clean tungsten (110) surface, ordered monolayer of the amine C12H27N (R-NH2 → RNH2*, R = dodecyl), coverage 3.54 molecules nm⁻², 1 per surface cell
functional: rev-vdW-DF2
remark: this kind of calculation missed its lab check
coating thickness t (highest atom of the surface before coating to highest atom of the monolayer, H ignored): 11.4 angstrom

clean ruthenium (0001) surface, ordered monolayer of the thiol C12H10S (R-SH → RS* + ½ H2, R = biphenyl-4-yl), coverage 3.17 molecules nm⁻², 1 per surface cell
functional: rev-vdW-DF2
remark: this kind of calculation missed its lab check
coating thickness t (highest atom of the surface before coating to highest atom of the monolayer, H ignored): 7.8 angstrom

clean copper (111) surface, ordered monolayer of the amine C18H39N (R-NH2 → RNH2*, R = octadecyl), coverage 4.55 molecules nm⁻², 1 per surface cell
functional: rev-vdW-DF2
remark: this kind of calculation missed its lab check
coating thickness t (highest atom of the surface before coating to highest atom of the monolayer, H ignored): 20.6 angstrom

clean gold (111) surface, ordered monolayer of the alkyne C10H18 (R-C≡CH → RCC* + ½ H2, R = octyl), coverage 3.92 molecules nm⁻², 2 per surface cell
functional: rev-vdW-DF2
remark: this kind of calculation missed its lab check; without the herringbone reconstruction
coating thickness t (highest atom of the surface before coating to highest atom of the monolayer, H ignored): 9.2 angstrom

hydroxylated α-Al2O3(0001), with 15.3 bridging OH per nm², ordered monolayer of the aminosilane C16H21NSi (O-H* + R-SiMe2(NMe2) → O-SiMe2R* + HNMe2, R = biphenyl-4-yl), 3.41 molecules per nm², 2 per cell
functional: rev-vdW-DF2
remark: this kind of calculation missed its lab check; includes a rearrangement of the surface
coating thickness t (highest atom of the surface before coating to highest atom of the monolayer, H ignored): 11.3 angstrom

clean molybdenum (110) surface, ordered monolayer of the carboxylic acid C13H26O2 (R-COOH → RCOO* + ½ H2, R = dodecyl), coverage 3.58 molecules nm⁻², 1 per surface cell
functional: rev-vdW-DF2
remark: this kind of calculation missed its lab check; a carboxylate has bent over, and binds through its carbon too
coating thickness t (highest atom of the surface before coating to highest atom of the monolayer, H ignored): 11.7 angstrom

bare monoclinic HfO2(001), ordered monolayer of the amine C6H7N (R-NH2 → RNH2*, R = phenyl), 3.79 molecules per nm², 2 per cell
functional: rev-vdW-DF2
remark: this kind of calculation missed its lab check
coating thickness t (highest atom of the surface before coating to highest atom of the monolayer, H ignored): 4.6 angstrom

α-cristobalite SiO2(101) with 4.9 single silanols per nm², ordered monolayer of the aminosilane C16H34F3NSi (O-H* + R-SiMe2(NMe2) → O-SiMe2R* + HNMe2, R = 12,12,12-trifluorododecyl), 2.45 molecules per nm², 2 per cell
functional: rev-vdW-DF2
remark: this kind of calculation missed its lab check
coating thickness t (highest atom of the surface before coating to highest atom of the monolayer, H ignored): 10.4 angstrom